Calculated properties

SnGe$_5$C$_2$ [No. 1]
functional: MVS
density of states N(E) averaged over approximately E$_F$ ± 0.4 eV: 0.024 states/eV per atom

dihafnium sulfide [No. 164]
functional: GGA-PBEsol
incompressibility: 145 GPa

Cu$_8$Sb [No. 139]
functional: r2SCAN+SOC
density of states N(E) averaged over approximately E$_F$ ± 0.4 eV: 0.300 states/eV per atom

Zr3SSe3Te2 [P3m1], As substituting for Te (site 1 of 2), 1 in 8
functional: HSE06+D3(BJ)
energy of substitution: 1.2 eV

ferrous fluoride [No. 60]
functional: GGA-PBEsol
remark: not the ground state
unit-cell edge length a: 4.938 Å
b lattice parameter: 5.736 Å
lattice constant c: 4.880 Å
density ρ: 4.509 g/cm3
average nearest-neighbour interatomic distance: 2.032 Å
shortest interatomic distance: 2.032 Å
measured: FeF2 (rutile, P42/mnm): density 4.28 g/cm³

Sc$_4$InN$_3$ [No. 194], vanadium dopant on a scandium site (3-fold site), 1 in 24
functional: HSE
remark: doubtful: it includes the strain energy of another functional's geometry
energy of substitution: 2.0 eV

LaSc2Ni [P4/mmm], Co substituting for Ni, 1 in 8
functional: MACE-MPA-0 (machine-learned potential)
energy of substitution: 0.3 eV

Ca2Au3InAl4 [P-4m2], neutral In-on-Au antisite (5-fold site), 30-atom cell
functional: optB88-vdW
density of states N(E) averaged over approximately E$_F$ ± 0.4 eV: 0.405 states/eV per atom